| crystal | functional | remark | energy per atom to add monolayer 3 from the unstrained bulk metal [eV] |
|---|---|---|---|
| epitaxial Os strained to the in-plane lattice of Ti(0001) | rev-vdW-DF2 | the same calculation in r2SCAN+rVV10 missed its lab check on wetting; the slab's magnetism may be an artefact | 0.12 |
| epitaxial Pb strained to the in-plane lattice of Mg(0001) | DFT (PBEsol) | the same calculation in r2SCAN+rVV10 missed its lab check on wetting; a layer relaxed to another structure in this method | 0.14 |
| pseudomorphic Zr on Ti(0001) | DFT (PBEsol) | the same calculation in r2SCAN+rVV10 missed its lab check on wetting; the slab's magnetism may be an artefact | 0.12 |
| pseudomorphic Re on clean cubic TaN(100) | DFT (PBEsol) | the same calculation in r2SCAN+rVV10 missed its lab check on wetting; a layer relaxed to another structure in this method; includes a change of the substrate itself; a form with a torn or sheared substrate is lower; a soft, vacancy-free slab, unlike the real crystal; the slab's layers can slide, which moves energies by 0.2 eV | 0.21 |
| pseudomorphic Cu on Pd(110) | RPBE | the same calculation in r2SCAN+rVV10 missed its lab check on wetting; the program warned about an electronic state; the slab's magnetism may be an artefact; two layers have merged into one denser, buckled layer | -0.07 |
| pseudomorphic Pd on bare cubic TaN(100) | rev-vdW-DF2 | the same calculation in r2SCAN+rVV10 missed its lab check on wetting; a layer relaxed to another structure in this method; includes a change of the substrate itself; a form with a torn or sheared substrate is lower; a soft, vacancy-free slab, unlike the real crystal; the slab's layers can slide, which moves energies by 0.2 eV | 0.08 |
| epitaxial Ni strained to the in-plane lattice of Rh(110) | rev-vdW-DF2 | the same calculation in r2SCAN+rVV10 missed its lab check on wetting; two layers have merged into one denser, buckled layer | 0.03 |
| pseudomorphic W on clean cubic TaN(100) | RPBE | the same calculation in r2SCAN+rVV10 missed its lab check on wetting; includes a change of the substrate itself; a soft, vacancy-free slab, unlike the real crystal; the slab's layers can slide, which moves energies by 0.2 eV | 0.26 |
| epitaxial Pb strained to the in-plane lattice of Mo(100) | DFT (PBEsol) | the same calculation in r2SCAN+rVV10 missed its lab check on wetting; a layer relaxed to another structure in this method | 0.22 |